Simulation summary

crystal  symmetry  system  method  energy relative to the Cm order with 54% unlike pairs [meV/atom]
YSc2AlN4  P1, triclinic  ordering with P1 symmetry, 50% of pairs unlike  DFT-PBEsol  13.35
InAl2GaAs3Sb  P1, triclinic  ordering with P1 symmetry, 54% of pairs unlike  PET-MAD-S 1.6 (machine-learned potential)  -5.560